First-principles data

1. La$_{2}$AgSBr$_{5}$ (space group Cm): r2SCAN meta-GGA ε$_{elec}$ from r2SCAN 4.58
2. Cs2AgYF6 (space group Fm-3m): HSE06 hybrid DFT volume 20.3 Å³ per atom
3. GaPH2Cl2 (space group Imm2): HSE06 hybrid DFT theoretical band gap 4.31 eV
4. KTaN$_{2}$ (space group Pna2$_{1}$), temperature: 300, bands: hse06, carriers: holes, doping: 19: phonons at Γ and the response to a field (r2SCAN) ε$_{static}$ as supplied to AMSET 10.7, effective polar optical phonon energy 57 meV
5. CaPt4Si4 (space group I4/m): DFT (PBE) ΔE$_{f}$ -0.66 eV per atom
6. LiRh$_{6}$B$_{4}$ (space group P-6m2): linear response in PBEsol electron-phonon coupling strength 0.32
7. BiBr (space group Cmcm): r2SCAN+rVV10 ΔE$_{f}$ -0.46 eV per atom
8. ZnPtO$_{3}$ (space group R-3): r2SCAN meta-GGA D$_{calc}$ 9.44 g/cm3, decomposition energy (negative if stable) 39 meV atom⁻¹, cohesive energy (E$_{coh}$) 4.15 eV per atom
9. Ti$_{2}$NbGa (space group Cmcm): PBEsol with the coupling to phonons electronic specific heat coefficient γ 10.89 mJ/(mol K²)
10. Na$_{2}$CO$_{3}$ (space group Cc): PBE0 theoretical minimum direct band gap 6.82 eV, D$_{calc}$ 2.53 g/cm3; vs experiment: Na2CO3 (C2/m): density 2.533 g/cm³ (given as specific gravity)
11. RbAgTe (space group P213): vdW-DF-cx volume 35.0 Å³ per atom
12. RbNaSe (space group P4/nmm): HSE06 hybrid DFT theoretical minimum direct band gap 3.03 eV